Measurements on unstrained W (β (A15), Pm-3n) find a density of 19 g/cm³. When W (Pm-3n) (-1% uniaxial strain along [110]) is calculated with DFT-r2SCAN, the theoretical density is 18.91 g/cm3, the average nearest-neighbor distance is 2.596 Å, the minimum first-shell distance around W is 2.524 Å, the longest center-to-vertex distance in the W coordination polyhedron is 3.109 Å and the avg. transverse strain εT is 0.330 %.
We ran DFT-PBEsol on In2 O6 Sn1 Sr1 (R-3, No. 148) (-0.5% (0001) biaxial strain) and found that its energy relative to the unstrained structure is 0.803 meV/atom and its average in-plane stress (σxx + σyy)/2 (tensile > 0) is -1.435 GPa.
We ran DFT-PBEsol on Co2 In1 Lu1 (Pmma, No. 51) and found that its calculated E_gap is 0.00 eV.
When CZTS (Ama2, No. 40) (+2.4% uniaxial deformation along [100], cell otherwise fixed) is calculated with DFT-r2SCAN, the near-Fermi-level density of states (DOS, window half-width ≈ 0.4 eV) is 0.295 states/eV per atom, the energy relative to the unstrained structure is 3.275 meV/atom and the uniaxial stress σ (positive in tension) is 2.190 GPa.
We ran DFT-PBEsol on Pt3Se (Cmcm) and found that its E_f is 0.10 eV atom⁻¹.
We ran AM05+SOC on Ge3 U1 (Pm-3m, No. 221) and found that its near-Fermi-level density of states (DOS, window half-width ≈ 0.2 eV) is 1.232 states/eV per atom and its average vF is 2.406 10⁵ m/s.
When O2 Sc2 Se1 (Immm, No. 71) is calculated with MACE-MPA-0 (machine-learned potential), the VRH shear modulus G is 40.41 GPa, the E_VRH is 105.5 GPa, the Voigt-Reuss-Hill Poisson ratio ν_VRH is 0.305, the speed of sound (longitudinal, polycrystalline) is 6.052 km/s, the polycrystalline transverse sound velocity is 3.205 km/s and the Debye temperature ΘD from the average sound velocity is 415.1 K.
We ran PBE0 on Ca1 Pb2 Te3 (Immm, No. 71) (-0.5% uniaxial deformation along [010]) and found that its calculated minimum vertical band gap is 2.510 eV.